DFT results

* orthorhombic AlRuGa in Cmcm, No. 63: HSE06 frequency of the lowest Γ-point optical mode (negative values denote imaginary frequencies) 140.5 cm-1
* hexagonal SnMgSe2 in P6_3mc, No. 186: DD-PBE0 calculated bandgap energy 1.57 eV
* trigonal CaWF6 in P312, No. 149: r²SCAN+SOC electronic density of states near the Fermi level (within about 0.2 eV) 1.342 states/eV per atom
* triclinic K2Sn2TeSe5 in P1, No. 1: PBEsol (remark: doubtful: it relaxed to a cell whose proportions differ from the given one's by over 8%) frequency of the lowest Γ-point optical mode (negative values denote imaginary frequencies) 34.73 cm-1, mean electronic dielectric constant ε_∞ 7.622, polarization-averaged long-wavelength refractive index 2.761